{"compound": "tetragonal potassium mercury tin selenide (K₂HgSnSe₄)", "space_group": "#121", "system": "(001) biaxial strain, ε = +3%", "method": "PBEsol", "lowest optical phonon at the zone centre (negative if imaginary) [cm⁻¹]": 35.88}
{"compound": "rhombohedral RbCd₂BO₃Br₂", "space_group": "#155", "system": "lattice fixed to that of RbZn₂BO₃Br₂", "method": "PBEsol", "lowest optical phonon at the zone centre (negative if imaginary) [cm⁻¹]": -63.69, "mean electronic relative permittivity": 2.922, "long-wavelength refractive index (mean over directions)": 1.709, "birefringence (extraordinary less ordinary index)": 0.065}
{"compound": "BaPdBiO6", "space_group": "P312", "method": "LDA", "lowest optical phonon at the zone centre (negative if imaginary) [cm⁻¹]": 75.70}
{"compound": "tetragonal tantalum niobium antimonide (TaNb₂Sb₃)", "space_group": "#109", "method": "r2SCAN", "lowest optical phonon at the zone centre (negative if imaginary) [cm⁻¹]": 42.42}
{"compound": "Ni3Sn", "space_group": "P63/mmc", "method": "MACE-MPA-0 (machine-learned potential)", "lowest optical phonon at the zone centre (negative if imaginary) [cm⁻¹]": 93.48}
{"compound": "hexagonal titanium gallium carbide (Ti₆Ga₂C)", "space_group": "#189", "method": "PBEsol", "lowest optical phonon at the zone centre (negative if imaginary) [cm⁻¹]": 114.3, "resistivity from phonons at 300 K (in the basal plane) [μΩ cm]": 142.0, "resistivity from phonons at 300 K (along c) [μΩ cm]": 19.48, "electron-phonon coupling constant λ": 0.327, "electrons' mean free path at 300 K [nm]": 3.365}
{"compound": "Hf4AlAsN2", "space_group": "P-6m2", "method": "PET-MAD-S 1.6 (machine-learned potential)", "lowest optical phonon at the zone centre (negative if imaginary) [cm⁻¹]": 71.37}
{"compound": "CaCuSb", "space_group": "P63/mmc", "system": "on the lattice of CaCuAs", "method": "PBEsol", "lowest optical phonon at the zone centre (negative if imaginary) [cm⁻¹]": -49.61}
{"compound": "β-AuSe", "space_group": "C2/m", "method": "HSE06+D3(BJ)", "lowest optical phonon at the zone centre (negative if imaginary) [cm⁻¹]": 55.95}
{"compound": "27R-SiC", "system": "uniaxially strained by +1.5% along [1-100]", "method": "MACE-MPA-0 (machine-learned potential)", "lowest optical phonon at the zone centre (negative if imaginary) [cm⁻¹]": 92.65}
{"compound": "monoclinic intermetallic CsK₃Au₂Bi₂", "space_group": "#6", "method": "MACE-MPA-0 (machine-learned potential)", "remark": "doubtful: it relaxed to a cell whose proportions differ from the given one's by over 8%", "lowest optical phonon at the zone centre (negative if imaginary) [cm⁻¹]": 24.97}
{"compound": "cubic barium strontium gold antimonide (BaSrAuSb)", "space_group": "#216", "method": "LDA", "lowest optical phonon at the zone centre (negative if imaginary) [cm⁻¹]": 44.64}